First-principles data

low-density amorphous InGaZnO4 (4.75 g/cm³), In atom (bonded to 4 O; 3.58 Å from the defect) at interstitial H (charge -1; as H on metal; nearest metals Zn at 1.7 Å, In at 1.9 Å, In at 3.4 Å, Zn at 3.5 Å and Ga at 3.5 Å) by r²SCAN (remark: such values missed their lab check, which had only other elements; a learned potential made the glass; usually not the lowest form at this charge; includes a lasting rearrangement of the glass) -> quadrupole coupling C_Q of ¹¹⁵In -300 MHz, field-gradient asymmetry η 0.83